First-principles data

Calculations on Hf(NEtMe)4 adsorbed on bare In0.5Ga0.5As(110) (molecularly adsorbed at 0.51 per nm²) with r2SCAN+rVV10 (remark: the alloy is an ordered stand-in) yield a length of the shortest adsorbate-to-surface Hf-As bond of 2.88 Å, a length of the shortest adsorbate-to-surface N-In bond of 2.32 Å, a length of the shortest adsorbate-to-surface N-Ga bond of 2.09 Å, a largest change in Hf-N bond length on adsorption of 0.235 Å, a largest change in C-N bond length on adsorption of 0.051 Å and a largest change in C-H bond length on adsorption of -0.013 Å.